{"formula": "La2IrZn", "sg": "Amm2", "xc": "r2SCAN meta-GGA", "L* (CIELAB colour)": 77, "a*": 0.00, "b* (CIELAB color)": 3, "C* (CIELAB color)": 3}
{"formula": "BaCo2Ga9", "sg": "P6/mmm", "xc": "r2SCAN meta-GGA", "electric field gradient Vzz at Ba [×10²¹ V/m²]": 0.28, "ηQ(Ba)": 0.00, "Ba NQCC (absolute value) [MHz]": 1.61, "maximum barium nuclear quadrupole resonance (NQR) frequency [MHz]": 0.806, "electric field gradient Vzz at Co [×10²¹ V/m²]": -1.79, "ηQ(Co)": 0.00}